DFT results

We ran r²SCAN+rVV10 on Rb3Sm2ErS6 (space group No. 12) and found that its splitting of the top two valence bands is 0.00 eV.
We ran r²SCAN+rVV10 on CuTiPS5 (space group No. 2) and found that its dNN(P–S) is 1.96 Å, its dNN(Cu–S) is 2.24 Å and its dNN(Ti–S) is 2.34 Å.